| Formula | Symmetry | Method | Result |
|---|---|---|---|
| CdSeO₃ | Pnma | r2SCAN | field gradient Vzz (Cd) -4.16 ×10²¹ V/m²; field gradient's asymmetry (Cd) 0.50; field gradient Vzz (Se) -35.9 ×10²¹ V/m²; field gradient's asymmetry (Se) 0.08 |
| Y2AgGa3 | Cm | r2SCAN | field gradient Vzz (Ag) 7.46 ×10²¹ V/m²; field gradient's asymmetry (Ag) 0.24 |
| Nd₂(C₂O₄)(HPO₃)₂·4H₂O | P-1 | r2SCAN | field gradient Vzz (C) 3.84 ×10²¹ V/m²; field gradient's asymmetry (C) 0.27; field gradient Vzz (P) 2.36 ×10²¹ V/m²; field gradient's asymmetry (P) 0.73 |
| Zr₂V₂Ru | I4/mmm | r2SCAN | field gradient Vzz (Zr) -2.81 ×10²¹ V/m²; field gradient's asymmetry (Zr) 0.46; quadrupole coupling size (Zr) 12.0 MHz; highest NQR line (Zr) 3.46 MHz; field gradient Vzz (V) 2.60 ×10²¹ V/m²; field gradient's asymmetry (V) 0.14 |
| EuCu₆P₂ | P4/mmm | r2SCAN | field gradient Vzz (Eu) -0.26 ×10²¹ V/m²; field gradient's asymmetry (Eu) 0.00; quadrupole coupling size (Eu) 5.58 MHz; highest NQR line (Eu) 1.67 MHz; field gradient Vzz (P) 6.09 ×10²¹ V/m²; field gradient's asymmetry (P) 0.00 |
| YMgAu₂Al₂ | P-3m1 | r2SCAN | field gradient Vzz (Al) 3.07 ×10²¹ V/m²; field gradient's asymmetry (Al) 0.00; quadrupole coupling size (Al) 10.9 MHz; highest NQR line (Al) 3.26 MHz |
| BiCu6S6 | Cm | r2SCAN | field gradient Vzz (Bi) 8.15 ×10²¹ V/m²; field gradient's asymmetry (Bi) 0.60; quadrupole coupling size (Bi) 83.1 MHz; highest NQR line (Bi) 13.5 MHz |
| Ba₂H₂O | Ibam | r²SCAN+rVV10 | field gradient Vzz (Ba) 16.5 ×10²¹ V/m²; field gradient's asymmetry (Ba) 0.10; quadrupole coupling size (Ba) 94.0 MHz; highest NQR line (Ba) 47.1 MHz; field gradient Vzz (O) 1.36 ×10²¹ V/m²; field gradient's asymmetry (O) 0.34 |